When hexagonal As1 Au1 Ba1 (space group P6₃/mmc, #194) is calculated with DFT (r2SCAN), the average volume per atom is 27.5 Å³/atom. We ran DFT (r2SCAN) on orthorhombic In1 Pt5 (space group Cmmm, #65) and found that its formation energy is -0.28 eV per atom. When monoclinic Bi1 Cd2 In2 Sb1 Se2 (space group Pm, #6) (superlattice, 2/2 stacking) is calculated with PET-OMat-S (machine-learned potential), the average volume per atom is 34.4 Å³/atom. We ran DFT-PBEsol on trigonal ordered Ba₀.₅Ca₀.₅HgGe (space group P-3m1, #164) (superlattice, 1/1 stacking) and found that its theoretical band gap is 0.00 eV. When hexagonal B2 Ir3 Sc1 (space group P6/mmm, #191) is calculated with DFT (r2SCAN), the formation energy is -0.68 eV per atom. We ran PBEsol+D3(BJ) on orthorhombic ordered Ba₀.₅Ca₀.₅Mg₀.₇₅Cd₀.₂₅ (space group Fmmm, #69) (superlattice, 1/1 stacking) and found that its density of states within about 0.4 eV of the Fermi energy is 0.866 states/eV per atom. When rhombohedral Al2 Pt1 Rh2 Ti2 (space group R3m, #160) (superlattice, 1/1 stacking) is calculated with PET-OMat-S (machine-learned potential), the bulk modulus B0 is 153 GPa. We ran MACE-MPA-0 (machine-learned potential) on tetragonal Ir1 Ti4 (space group I4/m, #87) and found that its elastic stiffness coefficient c44 is 64.13 GPa, its highest Γ-point phonon frequency of the simulation cell is 244.7 cm^-1, its Hill-averaged Poisson ratio is 0.352, its vL (polycrystal) is 5.396 km s⁻¹, its S-wave velocity of the polycrystalline material is 2.578 km s⁻¹ and its Debye characteristic temperature from elastic data is 342.1 K. We ran hybrid DFT (HSE06) on orthorhombic As1 Mg1 P1 Si1 (space group I2₁2₁2₁, #24) (superlattice, 1/1 stacking) and found that its average volume per atom is 22.0 Å³/atom. When Cr4CoRh (space group F-43m) (1 + 1 superlattice) is calculated with hybrid DFT (HSE06), the density of states within about 0.4 eV of the Fermi energy is 0.461 states/eV per atom. We ran DFT (r2SCAN) on SrGeO3 (space group Pm-3m) and found that its formation energy is -2.44 eV per atom. When SnGeO4 (space group Cmmm) (1 + 1 superlattice) is calculated with PET-OMat-S (machine-learned potential), the average volume per atom is 11.2 Å³/atom.